{"compound": "alpha-Al2O3", "space_group": "R-3c", "system": "Ag substitutional on Al, charge -1, spin 1/2, about C1 symmetry, nucleus: O with 3 Al at 1.81 to 1.95 Å and 1 Ag at 2.02 Å, 2.02 Å from the atom with the most spin", "method": "HSE06", "remark": "the sign means little, as η is near 1", "C_Q(¹⁷O) [MHz]": 2.62, "EFG asymmetry (V_xx − V_yy)/V_zz": 0.91}